Simulation summary

formula, space group, method, energy above hull (E_hull) [meV atom⁻¹], E_coh per atom [eV/atom], theoretical density [g/cc]
Na3(CO3)F, R-3c, DFT-r2SCAN, 7, 4.67, 2.75